| formula | symmetry | case | method | remark | result |
|---|---|---|---|---|---|
| clean TiN(100) surface | - | reaction [C4H9O3P]H* + MoCl5 → [C4H9O3P]MoCl4* + HCl at a full inhibitor layer of butylphosphonic acid (bound by BuPO3H2 → PC4H10O3* + ½ H2; 5.6 per nm²), less one molecule per cell,, simulation cell cross-section 1.78 nm² | optB88-vdW//r2SCAN+rVV10 | not checked against measurements; an unconfirmed saddle; the adsorbed precursor is ionized, so this holds only at about one per cell | activation barrier (from the adsorbed state) 1.24 eV |
| MFM capacitor at V = 0 (film: Pca21 ZrO2 (001), both electrodes: TiN (111) with Ti termination) | - | 6 cation layers thick, TiN (NaCl structure) strained to the film's in-plane lattice, single-domain state, abrupt interfaces, polarization zero at cubic fluorite | r2SCAN+rVV10 | this method missed its lab check; the film is so thin that its interfaces distort its middle; includes any change in the interface's bonding | change in the electron barrier on polarization switching (pointing away from the electrode minus toward it) 0.29 eV; change in the electron barrier on polarization switching (pointing away from the electrode minus toward it, scaled to a thick film) 0.40 eV; effective screening length 0.032 Å |
| MoSi2 | I4/mmm | free-standing 1.06 nm diameter [100] nanowire, 21 atoms per repeat, as Mo7Si14 | DFT (r2SCAN) | this method missed its lab check on elements' work functions; magnetic here, unlike the bulk, perhaps spuriously | work function 4.73 eV |
| bare Ru(0001) | - | reaction Hf(NMe2)4 → C8H23HfN4* + H* (by C-H scission; Hf(NMe2)4 = tetrakis(dimethylamido)hafnium) at a full inhibitor layer of N,N-dimethylaniline (bound by PhNMe2 → C8H10N* + ½ H2; 1.9 per nm²), 1.57 nm² cell, gas at 10 Pa | transition-state theory on r2SCAN+rVV10 | not checked against measurements; the inhibitors move aside, over an unknown barrier; with estimated vibrations | Arrhenius activation energy of the reaction from the adsorbed state (250 °C) 1.25 eV; log10 of the prefactor of the reaction from the adsorbed state in s⁻¹ (250 °C) 8.6; log10 of the rate constant of the reaction from the adsorbed state in s⁻¹ (250 °C) -3.4; log10 of the reverse rate constant in s⁻¹ (250 °C) 8.4; log10 of the reaction probability per collision (250 °C) -14.6 |
| TiN(001)–amorphous HfO2–TiN(001) junction with O added at an areal density of 5.2 nm⁻² | - | N atom (bonded to 1 C at 1.32 Å, 2 Ti at 2.05 to 2.10 Å and 1 Hf at 2.28 Å; bonded to the added C; 1.2 Å outside the electrode's outer plane) at interstitial C (in the electrode's outer plane) in a stack | r2SCAN ΔSCF | atoms' shifts narrowly missed their lab check; one small model of the interface; the stack has a lower, rebuilt form; includes a wider rearrangement of the stack; atoms move off their sites | core-level N 1s binding-energy shift (relative to the same atom without the defect) 0.51 eV |
| F-terminated α-Al2O3(0001) (15.3 F/nm²) | - | ligand transfer F* + SiCl2(CH3)2 → Cl* + SiFCl(CH3)2, which hands Cl to a top Al atom (originally bonded to 3 O and 3 F), 1.37 nm^2 surface supercell | ωB97M-V//r2SCAN+rVV10 | not checked against measurements; a surface atom is also pulled from its site; the product has a lower form | reaction energy (from the separated reactants to the separated products) 2.73 eV; desorption energy of the gaseous product 1.39 eV |
| CHBr + F channel of gas-phase CHFBr dissociation | - | - | r2SCAN-D4//ωB97X-D3(BJ) | not checked against measurements; a ground state's spin is unsure | bond dissociation energy at 0 K 4.97 eV |
| Ag | Fm-3m | Sb on Ag's site at the coherent twin boundary on (111) | r2SCAN (VASP) | - | relaxation volume (far from the fault) 2.7 Å³ |
| aniline adsorbed on Si(111), with one Cl on each top Si atom | - | undissociated, 0.87 molecules/nm² | rev-vdW-DF2//r2SCAN+rVV10 | not checked against measurements | adsorption energy (negative if bound) -0.37 eV |
| wurtzite Al0.67Sc0.33N with 8.33% La on the cation sublattice | - | film orientation (0001), +2% biaxial strain, Al28Sc16La4N48 simulation cell, one quasi-random structure | DFT-LDA | not checked against measurements | static permittivity perpendicular to c (at fixed strain) 11.92; static permittivity along c (at fixed strain) 17.81 |
| α-cristobalite SiO2(101) slab terminated by 2.4 Me3SiO and 2.4 OH groups per nm² of surface | - | intact adsorbed HfBr4, surface coverage 0.61 nm⁻² | r2SCAN on r2SCAN+rVV10 geometries | one of several forms of this termination | shift of the vacuum level by the adsorbate (relative to the adsorbate-free surface) 0.49 eV |
| gas-phase dissociative ionization e⁻ + GaMe2(SiMe3) → GaMe(SiMe3) + CH3⁺ + 2 e⁻ | - | - | B2GP-PLYP-D3(BJ)//ωB97X-D3(BJ) | not checked against measurements | thermochemical threshold energy at 0 K 12.83 eV |
| gas-phase reaction [Ca(OtBu)2]2 → 2 Ca(OtBu)2 | - | - | PBE0-D3(BJ) | not checked against measurements | dissociation enthalpy at 298 K 259.2 kJ/mol; reaction entropy at 298 K and 1 bar 239 J/(mol K) |
| reaction SiFI2* → SiFI* + I* on Ru/Si-terminated CsCl-type RuSi(110) | - | - | optB88-vdW//rev-vdW-DF2 | the same calculation in rev-vdW-DF2 missed its lab check | activation barrier from the adsorbed reactant 0.32 eV |
| gas-phase dissociative electron attachment e⁻ + AlH3(NEtMe2) → AlH2(NEtMe2) + H⁻ | - | - | PBE0-D3(BJ)//ωB97X-D3(BJ) | not checked against measurements | thermochemical threshold energy at 0 K 2.95 eV |
| RuAl(110)/FE-Hf0.5Zr0.5O2(001) (Pca2_1)/RuAl(110) junction at zero bias (short circuit) | - | 8 cation layers thick, ordered alloy, CsCl-type RuAl strained to match the film, abrupt interfaces, single domain, polarization relative to cubic fluorite | TASK on r2SCAN+rVV10 geometries | the same calculation in HSE06 missed its lab check | electron barrier (interface that the polarization points away from) 2.05 eV; electron barrier (interface that the polarization points toward) 1.92 eV; hole barrier (interface that the polarization points away from) 3.30 eV; hole barrier (interface that the polarization points toward) 3.43 eV |
| C segregated to the coincidence interface between Mo(110) and TiN(001) | - | area per solute 0.84 nm², supercell with 12:10 surface cells, rotation angle 26.2°, in-plane strains in TiN of -1.9% and -4.1% | RPBE | not checked against measurements; an idealized interface, with no sites tried inside the TiN | segregation energy from an interstitial site in bulk Mo (negative if bound) (most stable site) -2.40 eV |
| gas-phase reaction [GaMe2Cl]2 → 2 GaMe2Cl | - | - | a collision-limit estimate on ωB97M-V//PBE0-D3(BJ) | not checked against measurements | log10 of an upper bound on the high-pressure rate constant in s⁻¹ (200 °C) 7.0; log10 of an upper bound on the high-pressure rate constant in s⁻¹ (300 °C) 9.0; log10 of an upper bound on the high-pressure rate constant in s⁻¹ (400 °C) 10.4 |
| amorphous InGaZnO_x (In/Ga/Zn molar ratio 3/1/2) | - | O atom (bonded to 1 In, 1 Ga and 1 Zn; 3.78 Å from the defect) at an O vacancy (charge +2; the missing O was bonded to 1 In and 3 Zn; nearest metals Zn at 2.2 Å, In at 2.3 Å, Zn at 2.5 Å, Zn at 2.5 Å and Zn at 3.4 Å) | DFT (r2SCAN) | not checked against measurements; a learned potential made the glass; without the cell's charged background, about 0.2 eV higher per unit of positive charge; with the core hole its sign may differ | initial-state O 1s binding-energy shift (relative to its element's mean in the defect-free film) -0.50 eV; initial-state O 1s binding-energy shift (relative to the same atom without the defect) -0.02 eV |
| ZnSe | F-43m | Li on Zn's site at the coherent twin boundary on (111), a rotation twin, charge -1 | DFT (r2SCAN) | not checked against measurements | segregation energy (on the site nearest the fault plane, negative if bound, from the side of the polar fault on which the guest's energy is lower) -0.004 eV |
| P42/nmc tetragonal ZrO2, Pb on 9.38% of cation sites, compensating O vacancies on 4.69% of O sites | - | zero stress, one Zr29Pb3O61 special quasirandom structure (SQS) | hybrid DFT (HSE06) | the same calculation in r2SCAN+rVV10 missed its lab check; the tetragonal cell is distorted, and is tetragonal only on average | mean static permittivity (at fixed strain) 31.6; lowest principal static permittivity (at fixed strain) 26.1; middle principal static permittivity (at fixed strain) 31.7; highest principal static permittivity (at fixed strain) 36.9 |
| complex of added H and an O dangling bond (two Hf nearest neighbors) in the vicinity of the a-HfO2/single-layer WSe2 interface | - | in the amorphous HfO2, 1.1 Å away from interface 1 | HSE06+D3(BJ) | one site in one model | net spin moment (charge state 0) 0.00 μB |
| zinc-blende InP | F-43m | Ga on P's site, net spin 3 μB at charge +1 and 2 μB at charge 0 | DD-r2SCAN + one-dimensional multiphonon theory with HSE06 coupling | the same atoms are lower as another defect; the spin is unsure; from an extrapolated curve; other routes probably dominate; such values missed their lab check badly, and real capture can be far faster | direct multiphonon capture cross-section at 300 K (electron capture at charge +1) 7.8e-22 cm² |
| wurtzite Al0.75Sc0.25N with 4.17% In on the cation sublattice | - | zero stress, one Al34Sc12In2N48 special quasirandom structure (SQS) | r2SCAN+rVV10 | - | longitudinal sound speed along c at open circuit 9.10 km/s |